Simulation summary

When rock-salt hafnium carbide (spin-orbit: if heavy) is calculated with the Boltzmann equation for a metal (r2SCAN, scaled by Ziman's formula, with PBEsol's spin-orbit correction), the electrical resistivity due to phonon scattering at 77 K in the Ziman approximation, using r2SCAN with any correction for spin-orbit interaction is 1.09 micro-ohm cm.

When tungsten phosphide (WP) (space group P63/mmc, #194) is calculated with the Boltzmann equation for a metal (r2SCAN, scaled by Ziman's formula, with PBEsol's spin-orbit correction), the electrical resistivity due to phonon scattering at 77 K in the Ziman approximation, using r2SCAN with any correction for spin-orbit interaction is 3.91 micro-ohm cm.

We ran the Boltzmann equation for a metal (r2SCAN, scaled by Ziman's formula, with PBEsol's spin-orbit correction) on Hf2ZrB4N (space group R-3m) (spin-orbit: if heavy) and found that its electrical resistivity due to phonon scattering at 77 K in the Ziman approximation, using r2SCAN with any correction for spin-orbit interaction is 1.09 micro-ohm cm.

When CuGeAsTe (space group R3m) is calculated with the Boltzmann equation for a metal (r2SCAN, scaled by Ziman's formula, with PBEsol's spin-orbit correction), the electrical resistivity due to phonon scattering at 77 K in the Ziman approximation, using r2SCAN with any correction for spin-orbit interaction is 9.74 micro-ohm cm.